Simulation summary

Compound & System & Theory & Largest F-C-I angle [degrees] & Smallest H-C-I angle [degrees] & Largest H-C-I angle [degrees] & I-C-I angle [degrees] \\
\hline
gaseous CHFI2⁻ & doublet, anion of: fluorodiiodomethane & ωB97X-D3(BJ) & 110 & 95 & 108 & 122 \\